DFT results

Eu$_{2}$H$_{5}$(112) in I4$_{1}$/amd, No. 141 was studied in r²SCAN, where its surface energy equals 0.56 J/m².